{"compound": "NdSc3Zr4O14", "space_group": "R-3m", "method": "r²SCAN", "shear modulus [GPa]": 88, "E-modulus [GPa]": 226}
{"compound": "LiCaGaF6", "space_group": "P-31c", "method": "r²SCAN+rVV10", "shear modulus [GPa]": 36, "E-modulus [GPa]": 92}
{"compound": "Sc4SiSe3", "space_group": "I4/mmm", "method": "r²SCAN", "shear modulus [GPa]": 56, "E-modulus [GPa]": 138}
{"compound": "GdAl₂Ge₂", "space_group": "P3̄m1, trigonal", "method": "r²SCAN", "shear modulus [GPa]": 40, "E-modulus [GPa]": 101}